Formula; Space group; Theory; Remark; Harmonic average of the effective mass of holes over crystal directions [m_0]
BaMg2O3; Immm; mBJ; -; 1.116
C6H18Br2N2Pd; C2/m; rVV10; doubtful; 3.534
Mg3La2O6; R3m; LDA; -; 2.144
C3LuY3; Cc; AM05; -; 0.167